DFT results

BaCo2Ga5 (010) [Immm], 6.9 Å thick film | N12 | work function: 3.5 eV